First-principles data

formula	symmetry	case	theory	remark	result
calcium metavanadate	C2/m, no. 12	(001)-plane biaxial strain: -1.5%	r²SCAN+D3(BJ)-ATM	-	mean electronic relative permittivity 3.796; long-wavelength refractive index (mean over directions) 1.948
ordered Ba$_{0.5}$Sr$_{0.5}$La$_2$MgO$_5$	I422, no. 97	-	GGA-PBEsol	-	mean electronic relative permittivity 4.571; long-wavelength refractive index (mean over directions) 2.138; birefringence (extraordinary less ordinary index) -0.103
orthorhombic SrPbO3	Pnma	-	GGA-PBEsol	doubtful	mean electronic relative permittivity 6.473; long-wavelength refractive index (mean over directions) 2.544
As3 Cl2 I1 Sr6	C2/m, no. 12	-	r²SCAN	-	mean electronic relative permittivity 5.089; long-wavelength refractive index (mean over directions) 2.256
Au1 O8 Rb1 S1 Se1	P1, no. 1	-	GGA-PBEsol	-	mean electronic relative permittivity 3.244; long-wavelength refractive index (mean over directions) 1.801
Cd1 Cl3 F1 K2	Immm, no. 71	-	r²SCAN+D3(BJ)	-	mean electronic relative permittivity 2.556; long-wavelength refractive index (mean over directions) 1.599
Ca1 Cu2 Ge1 Te4	I$\bar{4}$2m, no. 121	-	GGA-PBEsol	doubtful	mean electronic relative permittivity 12.73; long-wavelength refractive index (mean over directions) 3.568
ordered Cs$_{0.2}$Na$_{0.8}$H	C2/m, no. 12	-	r²SCAN	-	mean electronic relative permittivity 2.880; long-wavelength refractive index (mean over directions) 1.697